{"compound": "1T-NbTe2", "space_group": "P-3m1, trigonal", "method": "PBE+D3(BJ)", "N(E) within ~0.2 eV of E_F [states/eV per atom]": 0.652, "⟨v_F⟩ [10⁵ m/s]": 4.581}